formula & space group & functional & remark & distance to the convex hull [meV/atom] & volumetric mass density [g/cm³] & total magnetization excluding 4f moments [μB per formula unit] & DFT+SOC formation energy [eV/atom] \\
\hline
Cs2Tm2USe6 & C2/m & r2SCAN+rVV10 & 4f levels left out & 0.0 & 5.88 & 0.00 & -1.889 \\